Calculated properties

- CHCC adsorbed on Ru(10-11): r2SCAN+rVV10//rev-vdW-DF2 (remark: the same calculation in rev-vdW-DF2 missed its lab check) formation energy (against CH4(g) and H2(g)) 3.14 eV
- NBN/Mo(110): RPBE//rev-vdW-DF2 (remark: the same calculation in rev-vdW-DF2 missed its lab check) formation energy (against NH3(g), BH3(g) and H2(g)) -2.06 eV
- Ni(CH2CCH2)Cp adsorbed on Si-terminated NiSi2(111): RPBE//rev-vdW-DF2 (remark: the same calculation in rev-vdW-DF2 missed its lab check) formation energy (against Ni(s), CH4(g) and H2(g)) 10.25 eV
- AlF2/Rh(111): r2SCAN+rVV10//rev-vdW-DF2 (remark: the same calculation in rev-vdW-DF2 missed its lab check; the slab's lower magnetic state isn't used) formation energy (against Al(s), HF(g) and H2(g)) -4.33 eV
- O interstitial in amorphous In-Ga-O (In:Ga = 1:1), at a site where it rests at charge 0 as a peroxide ion, with O bonded to Ga at 1.93 Å, and O bonded to Ga at 1.87 Å, Ga at 1.91 Å, Fermi level at the conduction band minimum, against ½O2: DFT-HSE06 (remark: a learned potential made the glass; not checked against measurements, and a related check on crystals missed; one site in one model) formation energy (charge 0) 1.39 eV, formation energy (charge -2) -0.59 eV
- TiHF adsorbed on the N/Ti termination of TiN(100): r2SCAN+rVV10//rev-vdW-DF2 (remark: the same calculation in rev-vdW-DF2 missed its lab check) formation energy (against Ti(s) and HF(g)) -1.89 eV
- SiH2/CoSi(100) adsorption system (Co/Si-terminated, precovered with 12.8 Si atoms nm⁻²), slab area 1.17 × 10⁻¹⁴ cm² per cell: RPBE//rev-vdW-DF2 (remark: the same calculation in rev-vdW-DF2 missed its lab check on clean surfaces) formation energy (against SiH4(g) and H2(g)) -0.05 eV, change in adsorption energy from the clean surface (positive if weaker) 0.43 eV
- N_O in amorphous In-Ga-Zn-O (In:Ga:Zn = 2:1:2), where the host O had bonds of 1.96 Å to Zn and 2.10, 2.18 and 2.33 Å to In, Fermi level at the bottom of the conduction band, with respect to 1/2 N2 and 1/2 O2: DFT-r2SCAN (remark: a learned potential made the glass; not checked against measurements, and a related check on crystals missed; one site in one model; may include the glass's own relaxation) formation energy (charge -1) 4.49 eV
- O interstitial in amorphous In-Zn-O (In:Zn = 1:2), at a site where it rests at charge 0 as a peroxide ion, with O bonded to In at 2.18 Å, In at 2.23 Å, In at 2.32 Å, and O bonded to Zn at 2.02 Å, Zn at 2.05 Å, Zn at 2.27 Å, Fermi level at the conduction band minimum, against ½O2: HSE06 (relaxed in HSE06) (remark: a learned potential made the glass; not checked against measurements, and a related check on crystals missed; one site in one model; includes a lasting rearrangement of the glass) formation energy (charge 0) 0.72 eV
- Hf(MeCp)(NH3) adsorbed on Hf/N-terminated HfN(100): RPBE//rev-vdW-DF2 (remark: the same calculation in rev-vdW-DF2 missed its lab check; the program warned about an electronic state) formation energy (against Hf(s), CH4(g), NH3(g) and H2(g)) 7.05 eV
- fluorine incorporated in place of oxygen in the amorphous Ga2O3 network, in place of an O atom that had three Ga neighbors at 1.83, 1.90 and 1.93 Å, Fermi level at the bottom of the conduction band, with 1/2 F2 and 1/2 O2 as references: DFT-r2SCAN (remark: a learned potential made the glass; not checked against measurements; one site in one model; includes a lasting rearrangement of the glass) formation energy (charge -1) 0.81 eV
- CH3NH* on the N-terminated ε-TaN(10-11) surface: rev-vdW-DF2 (remark: this method missed its lab check) formation energy (against CH4(g), NH3(g) and H2(g)) -1.01 eV
- an interstitial N2 molecule in amorphous InGaZnO4 of low density (5.53 g/cm³), at a site beside a void where it rests at charge 0 as an N2 molecule, with N bonded to no metal, and N bonded to no metal, Fermi level at the conduction band minimum, against N2 gas: HSE06 (relaxed in HSE06) (remark: a learned potential made the glass; not checked against measurements; without dispersion; one site in one model) formation energy (charge 0) 0.81 eV
- Al(CH3CH(CH2)CH3) adsorbed on Al-terminated Al3Ta(110): r2SCAN+rVV10//rev-vdW-DF2 (remark: the same calculation in rev-vdW-DF2 missed its lab check) formation energy (against Al(s), CH4(g) and H2(g)) 2.69 eV
- F_O in amorphous In-Ga-Zn-O (In:Ga:Zn = 2:1:3), where the host O had bonds of 1.87 Å to Ga and 1.97, 2.02 and 2.20 Å to Zn, Fermi level at the bottom of the conduction band, with respect to 1/2 F2 and 1/2 O2: DFT-r2SCAN (remark: a learned potential made the glass; not checked against measurements; one site in one model) formation energy (charge +1) -1.45 eV
- Ti(CH3CH(CH3)O) adsorbed on Si-terminated C49-TiSi2(021) (axes a < c < b): RPBE//rev-vdW-DF2 (remark: the same calculation in rev-vdW-DF2 missed its lab check) formation energy (against Ti(s), CH4(g), H2O(g) and H2(g)) 0.46 eV
- O interstitial in 1:4:1 (In:Ga:Zn) amorphous In-Ga-Zn oxide, at a site where it rests at charge 0 as a peroxide ion, with O bonded to Ga at 1.85 Å, and O bonded to Ga at 1.87 Å, Ga at 2.26 Å, Fermi level at the conduction band minimum, against ½O2: DFT-r2SCAN (remark: a learned potential made the glass; not checked against measurements, and a related check on crystals missed; one site in one model; includes a lasting rearrangement of the glass) formation energy (charge -2) -1.75 eV
- Ir(C2H4)2Cp adsorbed on Al/Ir-terminated IrAl(110): optB88-vdW//rev-vdW-DF2 (remark: the same calculation in rev-vdW-DF2 missed its lab check) formation energy (against Ir(C2H4)2Cp(g)) -0.72 eV, formation energy (against Ir(s), CH4(g) and H2(g)) 10.03 eV
- SiI3(ads) on Si-terminated MoSi2(112), tetragonal phase: optB88-vdW//rev-vdW-DF2 (remark: the same calculation in rev-vdW-DF2 missed its lab check) formation energy (against HI(g), SiH4(g) and H2(g)) -3.73 eV
- Mo(NH2)(PF3)3 adsorbed on Mo/N-terminated β-Mo2N(001): rev-vdW-DF2 (remark: this method missed its lab check) formation energy (against Mo(s), HF(g), PH3(g), NH3(g) and H2(g)) -8.86 eV
- near-interfacial H_i defect in the a-HfO2/single-layer MoS2 heterostructure, 5.9 Å into the amorphous HfO2 from interface 2, bonded to 1 O at charge +1, bonded to 2 Hf at charge -1, Fermi level at the VBM of monolayer MoS2, against H2 molecules: r2SCAN+rVV10 (remark: one site in one model; not checked against measurements) formation energy (charge -1) 3.47 eV
- F interstitial in amorphous Ga-Zn-O (Ga:Zn = 1:2), fluoride site in the -1 state, F bound to 3 Zn (1.98, 2.09, 2.13 Å), E_F at the CB edge, vs. ½F2: DD-PBE0 (remark: a learned potential made the glass; not checked against measurements; one site in one model; includes a lasting rearrangement of the glass) formation energy (charge -1) -4.16 eV
- interstitial H near the interface of Si3N4 on the polar faces of Al0.25Ga0.75N, 5.4 Å into the amorphous Si3N4 from interface 2, the N face, (000-1), of Al0.25Ga0.75N against Si3N4, bonded to 1 N at charge +1, bonded to 1 Si at charge -1, Fermi level at the VBM of Al0.25Ga0.75N, against H2 molecules: HISS (remark: one site in one model; not checked against measurements) formation energy (charge +1) -3.75 eV
- F interstitial in 3:1:2 (In:Ga:Zn) amorphous In-Ga-Zn oxide, mean over sites, E_F = E_CBM, vs. ½F2: DFT-HSE06 (remark: a learned potential made the glass; not checked against measurements) formation energy (charge -1) -2.97 eV
- Al(CH3)Br/W(110): RPBE//rev-vdW-DF2 (remark: the same calculation in rev-vdW-DF2 missed its lab check; a bond is so stretched that an adsorbate may be little more than its pieces; some starts fell apart, so it may be short-lived) formation energy (against Al(s), HBr(g), CH4(g) and H2(g)) -1.84 eV
- Me-amd adsorbed on Si-terminated CoSi2(111), Me-amd: N,N'-dimethylacetamidinate: rev-vdW-DF2 (remark: this method missed its lab check) formation energy (against CH4(g), NH3(g) and H2(g)) 3.01 eV
- Cu self-adatom on fcc Cu(210), ideal bulk-truncated surface: DFT-r2SCAN (remark: not checked against measurements; this ideal face wouldn't be stable in equilibrium) formation energy (against the bulk) 0.01 eV
- oxygen vacancy in amorphous In2O3, mean over 14 sites with 4 In around the O site, Fermi level at the conduction band minimum, against ½O2: DFT-HSE06 (remark: a learned potential made the glass; not checked against measurements) formation energy (charge +2) 1.93 eV
- O vacancy holding one H in amorphous Ga-Zn oxide (Ga:Zn = 1:1), 2 Ga and 2 Zn in the site's coordination shell, average of 4 such sites, electron chemical potential at the CBM, atomic references ½O2 and ½H2: DFT-HSE06 (remark: a learned potential made the glass; not checked against measurements; some of its traps are shallow in r2SCAN, and may ionise in a larger cell) formation energy (charge -1) 4.43 eV
- atomic Ir adsorbed on Ir(111) precovered with 5.8 CO per nm², 1.03 nm² cell: rev-vdW-DF2 (remark: this method missed its lab check on clean surfaces) formation energy (against Ir(s)) 2.00 eV, change in adsorption energy from the clean surface (positive if weaker) 0.17 eV
- interstitial O2 in amorphous InGaZnO_x (In:Ga:Zn = 3:1:1), site adjoining a void, optimized at q = 0 to O2 of spin multiplicity 3, one O with a 2.59 Å bond to In, the other with no M–O bond, ε_F at the CBM, chemical potential from O2 gas: DFT-HSE06 (remark: a learned potential made the glass; not checked against measurements, and a related check on crystals missed; without dispersion; one site in one model) formation energy (charge 0) 1.24 eV
- N on O's site in amorphous Ga-Zn oxide (Ga:Zn = 2:1), at an O site originally bonded to Ga at 1.94 Å, Zn at 1.97 Å, Zn at 1.98 Å, Ga at 2.13 Å, Fermi level at the conduction band minimum, against ½N2 and ½O2: HSE06 (relaxed in HSE06) (remark: a learned potential made the glass; not checked against measurements, and a related check on crystals missed; one site in one model) formation energy (charge +1) 6.59 eV, formation energy (charge 0) 4.83 eV, formation energy (charge -1) 2.74 eV